Computed values

| Compound | Space group | Method | Result |
|---|---|---|---|
| TaVWMo | F-43m, cubic | r²SCAN | Ta 5d projected DOS at the Fermi level (states/eV per Ta atom) 0.72; V 3d projected DOS at the Fermi level (states/eV per V atom) 1.24; W 5d projected DOS at the Fermi level (states/eV per W atom) 0.44; Mo 4d projected DOS at the Fermi level (states/eV per Mo atom) 0.46 |
| NaMgAl(SO4)3 | R3c | r²SCAN shifted to the HSE06 gap | long-wavelength index of refraction 1.55; ion-clamped dielectric constant 2.40; n(589 nm) 1.56; optical birefringence (λ → ∞) 0.012; optical anisotropy Δn (589 nm) 0.012; Abbe value 90 |
| C2H8CaN8O6 | C2/c, monoclinic | HSE06 | computed min. direct gap 4.67 eV; computed SOC-corrected band gap 4.57 eV |
| ZrTi5Ru6 | Immm, orthorhombic | r²SCAN | stiffness coefficient c11 359 GPa; stiffness coefficient c12 119 GPa; stiffness coefficient c13 186 GPa; stiffness coefficient c22 426 GPa; stiffness coefficient c23 117 GPa; stiffness coefficient c33 359 GPa |
| RbHSO4 | P21/c | r²SCAN shifted to the HSE06 gap | photon energy hν at the 1 per micron onset of direct absorption 8.66 eV; computed blueshift of the absorption onset from the bandgap 1.27 eV; photon energy hν at the 10 per micron onset of direct absorption 9.55 eV; coefficient of direct absorption for 589 nm light 0.00 per μm; limiting efficiency of a 0.5-micrometre-thick solar cell based on the direct absorption spectrum 0.0 % |
| Ba2SrSbO6 | Fm-3m, cubic | r²SCAN | EFG V_zz (Ba) 0.00 ×10²¹ V/m²; EFG V_zz (Sr) 0.00 ×10²¹ V/m²; EFG V_zz (Sb) 0.00 ×10²¹ V/m²; EFG V_zz (O) 2.76 ×10²¹ V/m²; O-site field-gradient asymmetry parameter 0.00; size of the O NMR quadrupolar coupling C_Q 1.71 MHz |
| Mg5Pt10Si16 | F-43m, cubic | r²SCAN | bulk modulus K 142 GPa |
| Na2TlRhCl6 | R3, rhombohedral | r²SCAN+rVV10 | heat of formation -1.43 eV atom⁻¹ |